Gd3CuO6 (R-3) was studied in r2SCAN+U+rVV10 (remark: the magnetic order is undecided), where its magnetization M equals 1.9 μ_B/atom.
Within HSE06, Zn4TeSe3 (R3m) is found to have a computed minimum direct band gap of 1.48 eV.